Computed values

formula, symmetry, case, method, remark, result
cubic antiperovskite Na3TeH, -, "Sb_Te defect, 1/8 substitution", hybrid DFT (HSE06), -, net magnetic moment of the simulation cell (spin only) 1 Bohr magnetons
Po2Bi2Se, R-3m, "Br_Se defect, 1/7 substitution", rVV10, -, calculated electronic gap between occupied and empty levels 0.000 eV
Rb2CuAuCl2Br4, I4/mmm, "(100) face, 7.4 Å slab", PET-MAD-S 1.6 (machine-learned potential), -, surface energy 0.17 J/m2
Zr5Ru4Cu, P4/mmm, "(110) surface, 4.6 Å film", DFT (r2SCAN), -, ⟨d_NN⟩ 2.609 Å; vertical distance between the film's topmost and bottommost nuclei 2.324 Å; shortest interatomic distance 2.562 Å
Co2N, Pnnm, -, DFT (r2SCAN), doubtful: it includes the strain energy of another functional's geometry, E_form 0.23 eV atom⁻¹
BaAgBiS3, P21/m, -, DFT (r2SCAN), -, electron effective mass 0.40 m_e
BaRhTeO6, -, "film with its surfaces parallel to the (11-20) planes, film thickness ~8 Å, plane indexed on the ordered lattice, S replacing the outermost O atoms", HISS, -, largest local magnetic moment (spin contribution) 0.386 Bohr magnetons
CoSb2F12, P-1, "sheet, 1 layer", r2SCAN+rVV10, -, magnetic moment 0.20 μB/atom
GaO, P41212, "(001) surface, 9.0 Å film", vdW-DF, -, work function φ 5.23 eV
AuAgCu2, Pmmm, -, DFT (r2SCAN), -, unit-cell parameter a 2.780 Å; length of lattice vector b 3.672 Å; lattice constant c 5.670 Å
Ni8Cu, I4/mmm, -, SOGGA, -, magnetic moment 0.51 μB/atom
In2Ga2PAs3, P3m1, "v_In^0 defect (next to 4 As), 32-atom supercell, referenced to the pure elements", mBEEF, doubtful: it includes the strain energy of another functional's geometry, formation energy E_f 3.23 eV
Mg2Ni3B, R-3m, "Al_Ni defect, 1/12 substitution", rev-vdW-DF2, -, average DOS within approximately ±0.4 eV of the Fermi level 0.415 states/eV per atom
TiNbV, P4/nmm, "(110) face, 8.9 Å slab", hybrid DFT (HSE06), doubtful: it includes the strain energy of another functional's geometry, surface energy 2.28 J/m2
half-Heusler ZrIrAs, F-43m, "(110) surface, 12.9 Å film", hybrid DFT (HSE06), -, electron affinity 3.69 eV
TaNb3Co8Ga4, Pm-3m, -, PBEsol+DMFT, -, largest long-lived d-shell local moment in the paramagnetic state 0.523 Bohr magnetons; largest instantaneous d-shell magnetic moment 1.694 Bohr magnetons; quasiparticle mass enhancement factor m*/m_b 1.936